Simulation summary

C-for-O substitution near the interface of a-SiO2 capping a-InGaZnO4 (model 2) (3.4 Å into the amorphous InGaZnO4 from interface 2) was studied in DFT-HSE06 (remark: one site in one model; one charge is only metastable; includes a wider rearrangement of the stack; its depth differs with its charge; this method missed its lab check), where its +4/+3 CTL referenced to the VBM of amorphous InGaZnO4 equals 3.97 eV.